Compound  Space group  Method  Mean distance from C to its 4 nearest neighbours [Å]
Ge$_{3}$C  Imm2  r²SCAN  2.048